Calculated properties

We ran transition-state theory on ωB97M-V//r2SCAN+rVV10 on the reaction N-H* + MoO2Cl2 → N-MoO2Cl* + HCl at a full inhibitor layer of butanoic acid (bound by nPrCOOH + NH2* → C4H7O2* + NH3; 4.3 per nm²), less one molecule per cell, on a-Si3N4 surface bearing 4.3 NH2 groups and 4.3 NH groups per nm² (surface cell area 1.16 nm², p = 10 Pa) (remark: not checked against measurements; its edge-sharing tetrahedra may be unusually reactive; one patch of a glass that a learned potential made; the slab has a lower form; with estimated vibrations) and found that its Arrhenius activation energy of the surface reaction starting from the adsorbed state at 400 °C is 1.52 eV, its log10 of the forward rate constant from the adsorbed state (s⁻¹) at 400 °C is 1.9, its base-10 logarithm of the reverse rate coefficient in s⁻¹ at 400 °C is 9.6 and its base-10 logarithm of the reactive sticking coefficient, 400 °C is -9.3.
When the reaction HfCp(OMe)3 → C8H13HfO3* + H* (by C-H scission; HfCp(OMe)3 = (cyclopentadienyl)trimethoxohafnium) at a full inhibitor layer of (dimethylamino)trimethylsilane (bound by SiMe3(NMe2) → SiC5H14N* + ½ H2; 2.0 per nm²) on clean (110) surface of tungsten (surface cell area 1.48 nm², p = 10 Pa) is calculated with transition-state theory on optB88-vdW//r2SCAN+rVV10 (remark: not checked against measurements; the inhibitors move aside, over an unknown barrier; with estimated vibrations), the Arrhenius activation energy of the surface reaction starting from the adsorbed state at 250 °C is 0.83 eV, the log10 of the forward rate constant from the adsorbed state (s⁻¹) at 250 °C is -1.0, the base-10 logarithm of the reverse rate coefficient in s⁻¹ at 250 °C is 1.7 and the base-10 logarithm of the reactive sticking coefficient, 250 °C is -11.6.
We ran transition-state theory on HSE06-D3(BJ)//r2SCAN+rVV10 on the reaction O-H* + Hf(MeCp)2Me(OMe) → O-Hf(MeCp)2Me* + MeOH (Hf(MeCp)2Me(OMe) = methoxo(methyl)bis(methylcyclopentadienyl)hafnium) on Cu2O(100) with a bridging OH density of 5.6 nm⁻², as a model of the native oxide on Cu (surface cell area 1.43 nm², p = 10 Pa) (remark: r2SCAN+rVV10 missed its lab check on sticking probabilities) and found that its Arrhenius activation energy of the surface reaction starting from the adsorbed state at 250 °C is 0.60 eV, its log10 of the forward rate constant from the adsorbed state (s⁻¹) at 250 °C is 5.5, its base-10 logarithm of the reverse rate coefficient in s⁻¹ at 250 °C is 10.6 and its base-10 logarithm of the reactive sticking coefficient, 250 °C is -2.2.
We ran transition-state theory on r2SCAN+rVV10 on the reaction O-H* + hexyne → O-(hexyne·H)* (hexyne = 3-hexyne) on amorphous Ta2O5 with 4.7 OH/nm² (surface cell area 1.27 nm², p = 10 Pa) (remark: this method missed its lab check on sticking probabilities; a lower path may exist; one patch of a glass that a learned potential made; the saddle may be that of another motion; the slab has a lower form) and found that its Arrhenius activation energy of the surface reaction starting from the adsorbed state at 250 °C is 1.42 eV, its log10(ν / s⁻¹) of the reaction out of the adsorbed state at 250 °C is 11.5, its log10 of the forward rate constant from the adsorbed state (s⁻¹) at 250 °C is -2.1, its base-10 logarithm of the reverse rate coefficient in s⁻¹ at 250 °C is -7.6 and its base-10 logarithm of the reactive sticking coefficient, 250 °C is -10.7.
When the reaction O-H* + MoO2Cl2 → O-MoO2Cl* + HCl on hydroxylated m-ZrO2(-111) with 4.5 × 10¹⁴ bridging OH/cm² (surface cell area 1.33 nm², p = 10 Pa) is calculated with transition-state theory on HSE06-D3(BJ)//r2SCAN+rVV10 (remark: r2SCAN+rVV10 missed its lab check on sticking probabilities; a higher saddle may lie on the way; includes a rearrangement of the surface; the saddle covers only part of the step), the Arrhenius activation energy of the surface reaction starting from the adsorbed state at 250 °C is 0.56 eV and the log10 of the forward rate constant from the adsorbed state (s⁻¹) at 250 °C is 7.0.
We ran transition-state theory on optB88-vdW//r2SCAN+rVV10 on the reaction O-H* + Ru(EtCp)2 → O-Ru(EtCp)* + EtCpH (Ru(EtCp)2 = bis(ethylcyclopentadienyl)ruthenium) at a full inhibitor layer of benzoic acid (bound by PhCOOH + OH* → C7H5O2* + H2O; 0.7 per nm²) on methylated amorphous SiO2 (a model of SiOCH), with 2.8 Si-CH3 and 1.4 OH per nm² (1.45 nm² cell, gas at 10 Pa) (remark: not checked against measurements; an unconfirmed saddle; one patch of a glass that a learned potential made; the slab may have a lower form; with estimated vibrations) and found that its Arrhenius activation energy of the surface reaction starting from the adsorbed state at 250 °C is 2.17 eV, its log10 of the forward rate constant from the adsorbed state (s⁻¹) at 250 °C is -7.7, its base-10 logarithm of the reverse rate coefficient in s⁻¹ at 250 °C is 8.6 and its base-10 logarithm of the reactive sticking coefficient, 250 °C is -18.9.
We ran transition-state theory on r2SCAN+rVV10 on the reaction Hf(NMe2)4 → C8H23HfN4* + H* (by C-H scission; Hf(NMe2)4 = tetrakis(dimethylamido)hafnium) at a full inhibitor layer of 2,2,6,6-tetramethyl-3,5-heptanedione (enol) (bound by Hthd → C11H19O2* + ½ H2; 1.9 per nm²), less one molecule per cell, on bare Ru(0001) (1.57 nm² cell, gas at 10 Pa) (remark: not checked against measurements; with estimated vibrations) and found that its Arrhenius activation energy of the surface reaction starting from the adsorbed state at 250 °C is 0.36 eV, its log10(ν / s⁻¹) of the reaction out of the adsorbed state at 250 °C is 13.1, its log10 of the forward rate constant from the adsorbed state (s⁻¹) at 250 °C is 9.6, its base-10 logarithm of the reverse rate coefficient in s⁻¹ at 250 °C is 8.2 and its base-10 logarithm of the reactive sticking coefficient, 250 °C is -1.7.
When the reaction [C3H7O]* + MoO2Cl2 → Cl* + [C3H7O]MoO2Cl at a full inhibitor layer of isopropanol (bound by iPrOH + OH* → C3H7O* + H2O; 3.6 per nm²), less one molecule per cell, on amorphous Al2O3 with 7.2 OH/nm² (surface cell area 1.11 nm², p = 10 Pa) is calculated with transition-state theory on rev-vdW-DF2//r2SCAN+rVV10 (remark: not checked against measurements; an unconfirmed saddle; one patch of a glass that a learned potential made; the slab has a lower form; with estimated vibrations), the Arrhenius activation energy of the surface reaction starting from the adsorbed state at 400 °C is 0.82 eV, the log10 of the forward rate constant from the adsorbed state (s⁻¹) at 400 °C is 7.1, the base-10 logarithm of the reverse rate coefficient in s⁻¹ at 400 °C is 9.2 and the base-10 logarithm of the reactive sticking coefficient, 400 °C is -3.3.